crystal & space group & case & functional & remark & result \\
\hline
A-La2O3 & - & chromium dopant on a lanthanum site (Cr_La), charge -1, spin 2, about C1 symmetry, nucleus: O with 1 Cr at 2.11 Å and 5 La at 2.67 to 2.97 Å, 2.11 Å from the atom with the most spin & r²SCAN on HSE06 geometries & in a test radical the isotropic part was over 25% off the all-electron value & isotropic ¹⁷O hyperfine coupling a -0.60 MHz; axial ¹⁷O hyperfine coupling b (A∥ = a + 2b) 1.47 MHz \\
baddeleyite-type HfO2 & - & magnesium dopant on a hafnium site neighboring a scandium dopant on a hafnium site (Mg_Hf–Sc_Hf), charge 0, spin 1/2, about C1 symmetry, nucleus: O with 3 Hf at 2.05 to 2.12 Å, 3.26 Å from the atom with the most spin & DD-PBE0 on HSE06 geometries & - & isotropic ¹⁷O hyperfine coupling a -9.87 MHz; axial ¹⁷O hyperfine coupling b (A∥ = a + 2b) -9.58 MHz; quadrupole coupling eQVzz/h of ¹⁷O -0.95 MHz; net spin on the atom (in its Voronoi cell) 0.054 electrons \\
rutile GeO2 & P42/mnm, No. 136 & gallium dopant on a germanium site neighboring a silicon dopant on a germanium site (Ga_Ge–Si_Ge), charge +1, spin 1, about Cs symmetry, nucleus: O with 3 Ge at 1.89 to 1.90 Å, 2.64 Å from the atom with the most spin, mean of 2 alike & PBEsol on HSE06 geometries & not a gapped ground state in this method & isotropic ¹⁷O hyperfine coupling a -1.20 MHz; axial ¹⁷O hyperfine coupling b (A∥ = a + 2b) -3.77 MHz; quadrupole coupling eQVzz/h of ¹⁷O 6.95 MHz; net spin on the atom (in its Voronoi cell) 0.046 electrons \\
periclase (MgO) & - & zirconium dopant on a magnesium site (Zr_Mg), charge +1, spin 1/2, about D4h symmetry, nucleus: O with 5 Mg at 2.06 to 2.14 Å and 1 Zr at 2.18 Å, 2.18 Å from the atom with the most spin, mean of 4 alike & HSE06 & - & isotropic ¹⁷O hyperfine coupling a -0.54 MHz; axial ¹⁷O hyperfine coupling b (A∥ = a + 2b) -6.88 MHz; quadrupole coupling eQVzz/h of ¹⁷O -0.86 MHz; field-gradient asymmetry η 0.74; net spin on the atom (in its Voronoi cell) 0.060 electrons; net p spin on the atom (in its PAW sphere) 0.020 electrons \\
alpha-Al2O3 & R-3c & Si on Al's site next to Zr on Al's site, charge +1, spin 1/2, about C1 symmetry, nucleus: O with 4 Al at 1.89 to 1.99 Å, 3.05 Å from the atom with the most spin & HSE06 & this charge is never the stable one & isotropic ¹⁷O hyperfine coupling a -10.1 MHz; axial ¹⁷O hyperfine coupling b (A∥ = a + 2b) -1.18 MHz; quadrupole coupling eQVzz/h of ¹⁷O 2.48 MHz; field-gradient asymmetry η 0.16; net spin on the atom (in its Voronoi cell) 0.012 electrons; net s spin on the atom (in its PAW sphere) 0.001 electrons \\
antiferrodistortive SrTiO3 & - & ruthenium dopant on a titanium site (Ru_Ti), charge -1, spin 1/2, about C4h symmetry, nucleus: O with 1 Ti at 1.89 Å, 1 Ru at 2.00 Å and 3 Sr at 2.68 to 2.85 Å, 2.0 Å from the atom with the most spin, mean of 4 alike & PBEsol on HSE06 geometries & some of the distortion may be the host's own & isotropic ¹⁷O hyperfine coupling a -0.01 MHz; axial ¹⁷O hyperfine coupling b (A∥ = a + 2b) -8.16 MHz; quadrupole coupling eQVzz/h of ¹⁷O -2.90 MHz; net spin on the atom (in its Voronoi cell) 0.062 electrons \\
monoclinic ZrO2 & P21/c, No. 14 & yttrium dopant on a zirconium site neighboring an interstitial hydrogen atom (Y_Zr–H_i), charge +1, spin 1/2, about C1 symmetry, nucleus: O with 3 Zr at 2.14 to 2.17 Å and 1 O at 2.31 Å, 2.31 Å from the atom with the most spin & PBEsol on HSE06 geometries & a lower, rearranged state exists & isotropic ¹⁷O hyperfine coupling a -34.9 MHz; axial ¹⁷O hyperfine coupling b (A∥ = a + 2b) -57.5 MHz; quadrupole coupling eQVzz/h of ¹⁷O -5.85 MHz; net spin on the atom (in its Voronoi cell) 0.377 electrons \\
monoclinic InGaZnO4 & P2/m, No. 10 & tin dopant on a gallium site neighboring antisite zinc on the gallium sublattice (Sn_Ga–Zn_Ga), Ga and Zn ordered in rows, charge +1, spin 1/2, about C1 symmetry, nucleus: O with 1 Zn at 1.97 Å and 3 In at 2.17 to 2.19 Å, 2.87 Å from the atom with the most spin & r²SCAN on HSE06 geometries & in a test radical the isotropic part was over 25% off the all-electron value & isotropic ¹⁷O hyperfine coupling a -10.1 MHz; axial ¹⁷O hyperfine coupling b (A∥ = a + 2b) -11.5 MHz \\
monoclinic Ga2O3 & - & indium dopant on a gallium site neighboring a zinc dopant on a gallium site (In_Ga–Zn_Ga), charge 0, spin 1/2, on the Ga site with 4 O at a mean 1.84 Å and the Ga site with 6 O at a mean 2.00 Å, about Cs symmetry, nucleus: O with 2 Ga at 1.80 to 1.88 Å and 1 Zn at 1.88 Å, 2.98 Å from the atom with the most spin, mean of 2 alike & r²SCAN on HSE06 geometries & in a test radical the isotropic part was over 25% off the all-electron value & isotropic ¹⁷O hyperfine coupling a -5.31 MHz; axial ¹⁷O hyperfine coupling b (A∥ = a + 2b) -6.71 MHz \\
cubic Y2O3 & Ia-3 & interstitial O next to interstitial O, charge -1, spin 1/2, about C1 symmetry, nucleus: O with 4 Y at 2.22 to 2.29 Å, 2.78 Å from the atom with the most spin & r²SCAN on HSE06 geometries & this charge is never the stable one; in a test radical the isotropic part was over 25% off the all-electron value & isotropic ¹⁷O hyperfine coupling a -7.04 MHz; axial ¹⁷O hyperfine coupling b (A∥ = a + 2b) -6.05 MHz \\
rutile SnO2 & P42/mnm & Tc on Sn's site, charge 0, spin 3/2, about D2h symmetry, nucleus: O with 1 Tc at 2.03 Å and 2 Sn at 2.07 Å, 2.03 Å from the atom with the most spin, mean of 2 alike & r²SCAN on HSE06 geometries & in a test radical the isotropic part was over 25% off the all-electron value & isotropic ¹⁷O hyperfine coupling a -1.72 MHz; axial ¹⁷O hyperfine coupling b (A∥ = a + 2b) -2.47 MHz \\
HfZrO4 & Pc, No. 7 & nitrogen dopant on an oxygen site neighboring a silicon dopant on a hafnium site (N_O–Si_Hf), polar orthorhombic phase, Hf and Zr in alternate (001) planes, charge +2, spin 1/2, on the O site with 2 Hf and 2 Zr at a mean 2.19 Å, about C1 symmetry, nucleus: O with 1 Hf at 2.05 Å and 2 Zr at 2.05 to 2.13 Å, 2.87 Å from the atom with the most spin & r²SCAN on HSE06 geometries & in a test radical the isotropic part was over 25% off the all-electron value & isotropic ¹⁷O hyperfine coupling a -3.56 MHz; axial ¹⁷O hyperfine coupling b (A∥ = a + 2b) -1.34 MHz \\
rutile TiO2 & P42/mnm & Os on Ti's site, charge 0, spin 1, about D2h symmetry, nucleus: O with 3 Ti at 1.94 to 1.98 Å, 4.59 Å from the atom with the most spin, mean of 8 alike & DD-PBE0 on HSE06 geometries & - & isotropic ¹⁷O hyperfine coupling a -0.11 MHz; axial ¹⁷O hyperfine coupling b (A∥ = a + 2b) -0.27 MHz; quadrupole coupling eQVzz/h of ¹⁷O 1.48 MHz; net spin on the atom (in its Voronoi cell) 0.002 electrons \\
wurtzite ZnO & P63mc & Ag on Zn's site next to N on O's site, charge +1, spin 1/2, about Cs symmetry, nucleus: O with 1 N at 1.27 Å and 2 Zn at 2.10 Å, 1.27 Å from the atom with the most spin & r²SCAN on HSE06 geometries & this charge is never the stable one; the ground state is unsure; in a test radical the isotropic part was over 25% off the all-electron value & isotropic ¹⁷O hyperfine coupling a -48.7 MHz; axial ¹⁷O hyperfine coupling b (A∥ = a + 2b) 29.1 MHz \\
bixbyite In2O3 & Ia-3, No. 206 & gallium dopant on an indium site neighboring a zinc dopant on an indium site (Ga_In–Zn_In), charge 0, spin 1/2, on the In site with 6 O at a mean 2.18 Å and the In site with 6 O at a mean 2.19 Å, about C1 symmetry, nucleus: O with 4 In at 2.13 to 2.27 Å, 2.71 Å from the atom with the most spin & DD-PBE0 on HSE06 geometries & a lower, rearranged state exists & isotropic ¹⁷O hyperfine coupling a -8.06 MHz; axial ¹⁷O hyperfine coupling b (A∥ = a + 2b) -10.9 MHz; quadrupole coupling eQVzz/h of ¹⁷O -1.28 MHz; net spin on the atom (in its Voronoi cell) 0.059 electrons \\
hafnon (HfSiO4) & - & lanthanum dopant on a hafnium site neighboring antisite silicon on the hafnium sublattice (La_Hf–Si_Hf), charge -2, spin 1/2, about C1 symmetry, nucleus: O with 2 Si at 1.64 to 1.77 Å and 1 La at 2.41 Å, 1.77 Å from the atom with the most spin & PBEsol on HSE06 geometries & - & isotropic ¹⁷O hyperfine coupling a -43.9 MHz; axial ¹⁷O hyperfine coupling b (A∥ = a + 2b) -8.45 MHz; quadrupole coupling eQVzz/h of ¹⁷O -4.76 MHz; net spin on the atom (in its Voronoi cell) 0.056 electrons \\
low quartz (SiO2) & - & boron dopant on a silicon site neighboring a sulfur dopant on an oxygen site (B_Si–S_O), charge 0, spin 1/2, about C1 symmetry, nucleus: O with 2 Si at 1.61 to 1.62 Å, 2.93 Å from the atom with the most spin & PBEsol on HSE06 geometries & - & isotropic ¹⁷O hyperfine coupling a -6.61 MHz; axial ¹⁷O hyperfine coupling b (A∥ = a + 2b) -6.48 MHz; quadrupole coupling eQVzz/h of ¹⁷O -4.63 MHz; net spin on the atom (in its Voronoi cell) 0.040 electrons \\